Computed values

[HSE06 + Boltzmann transport with a constant mean free path] Al2Ru3La5 (I213), crystal structure from r2SCAN (remark: not checked against measurements): transverse orbital magnetoresistance Δρ/ρ (averaged over three axes, with field times mean free path at 100 T nm) = 2.7 %, transverse orbital magnetoresistance Δρ/ρ (averaged over three axes, with field times mean free path at 1000 T nm) = 78 %, longitudinal orbital magnetoresistance Δρ/ρ (averaged over three axes, with field times mean free path at 100 T nm) = 1.5 %, longitudinal orbital magnetoresistance Δρ/ρ (averaged over three axes, with field times mean free path at 1000 T nm) = 27 %
[r2SCAN + Boltzmann transport with a constant mean free path] filled skutterudite Pt4LaGe12, crystal structure from r2SCAN (remark: not checked against measurements): transverse orbital magnetoresistance Δρ/ρ (averaged over three axes, with field times mean free path at 100 T nm) = 6.0 %, transverse orbital magnetoresistance Δρ/ρ (averaged over three axes, with field times mean free path at 1000 T nm) = 120 %, longitudinal orbital magnetoresistance Δρ/ρ (averaged over three axes, with field times mean free path at 100 T nm) = 3.2 %, longitudinal orbital magnetoresistance Δρ/ρ (averaged over three axes, with field times mean free path at 1000 T nm) = 41 %
[r2SCAN + Boltzmann transport with a constant mean free path] AuScGe (P63mc), crystal structure from r2SCAN (remark: not checked against measurements; its Fermi surface is small, so slight doping could change this greatly): transverse orbital magnetoresistance Δρ/ρ (averaged over three axes, with field times mean free path at 100 T nm) = 1.3 %, transverse orbital magnetoresistance Δρ/ρ (averaged over three axes, with field times mean free path at 1000 T nm) = 66 %, longitudinal orbital magnetoresistance Δρ/ρ (averaged over three axes, with field times mean free path at 100 T nm) = 0.23 %, longitudinal orbital magnetoresistance Δρ/ρ (averaged over three axes, with field times mean free path at 1000 T nm) = 6.6 %
[HSE06 + Boltzmann transport with a constant mean free path] Y5Ge4 (Cmce), r2SCAN-optimized geometry with lattice parameters b < c < a (remark: not checked against measurements): transverse orbital magnetoresistance Δρ/ρ (averaged over three axes, with field times mean free path at 100 T nm) = 1.2 %, transverse orbital magnetoresistance Δρ/ρ (averaged over three axes, with field times mean free path at 1000 T nm) = 42 %, longitudinal orbital magnetoresistance Δρ/ρ (averaged over three axes, with field times mean free path at 100 T nm) = 0.90 %, longitudinal orbital magnetoresistance Δρ/ρ (averaged over three axes, with field times mean free path at 1000 T nm) = 22 %